Simulation summary

r²SCAN+rVV10 gives Pca2_1 HfO2:Si with 3.12% Si on the cation sublattice and 3.12% uncompensated O vacancies on the O sublattice (stress-free, one quasi-random Hf31SiO62 cell, lowest unconstrained path found for polarization reversal in 32 formula units) (remark: the saddle is unconfirmed) a V‡ per cation site of 32.94 Å^3 and a calculated electronic band gap (at the transition state) of 1.5 eV. r²SCAN+rVV10 gives Al0.75Sc0.25N (wurtzite), La content 16.7% of cation sites ((0001) film at +3% biaxial strain, one quasi-random Al28Sc12La8N48 cell, lowest unconstrained path found for polarization reversal in 48 formula units) a V‡ per cation site of 26.43 Å^3, a c/a at the transition state of 1.468 and a calculated electronic band gap (at the transition state) of 2.5 eV. r²SCAN+rVV10 predicts that Mg/Ta co-substituted wurtzite GaN with cation-site fractions of 25% Mg and 12.5% Ta (stress-free, one quasi-random Ga30Mg12Ta6N48 cell) has an average volume per cation of 24.00 Å^3, a c/a ratio of 1.601 and an average internal parameter u of 0.3808. r²SCAN+rVV10 predicts that wurtzite AlN with Zn on 8.33% of the cation sites and Si on 8.33% of the cation sites ((0001) film at +3% biaxial strain, one quasi-random Al40Zn4Si4N48 cell, uniform polarization reversal through the layered hexagonal structure) has a V‡ per cation site of 18.97 Å^3, a c/a at the transition state of 1.345 and a calculated electronic band gap (at the transition state) of 3.7 eV.